anatase (titanium(IV) oxide), N replacing O next to N replacing O, charge +2, atom: Ti with 4 O at 1.87 to 1.91 Å and 2 N at 1.99 to 2.14 Å, 2.0 Å from the defect by r²SCAN ΔSCF (remark: such values missed their lab check, which had only other elements) -> Ti 2p core-electron binding energy shift (ΔCEBE) relative to the pristine lattice -0.68 eV, initial-state contribution to the Ti 2p core-level shift relative to the perfect crystal -0.60 eV, final-state relaxation contribution to the Ti 2p BE shift from the perfect-lattice value -0.08 eV